Simulation summary

InGaZnO₄ in a low-density amorphous state at 5.53 g/cm³, O atom (bonded to 1 Ga and 2 Zn; 2.83 Å from the defect) at an O vacancy holding one H (charge +1; as H on metal; the missing O was bonded to 2 In and 1 Ga; nearest metals Ga at 2.0 Å, In at 2.1 Å, In at 2.7 Å, Ga at 3.0 Å and Zn at 3.3 Å) | DFT-r2SCAN (remark: such values missed their lab check; a learned potential made the glass) | ¹⁷O C_Q 5.05 MHz | asymmetry parameter η of the electric field gradient tensor 0.32